Calculated properties

transition-state theory on optB88-vdW//r²SCAN+rVV10 (no better than guessing on published processes) run on bare Ir(111) versus amorphous SiO2 with 4.1 OH per nm², initial uptake of HfCl4 with no inhibitor, precursor at 10 Pa (remark: r2SCAN+rVV10 missed its lab check on sticking probabilities; first steps on ideal surfaces, not a film's selectivity; one patch of a glass that a learned potential made; the slab has a lower form; this approach missed its lab check on selectivity; uptake on Ir(111) may be too high) finished: orders of magnitude by which uptake on Ir(111) is faster than on SiO2 at 150 °C = 0.0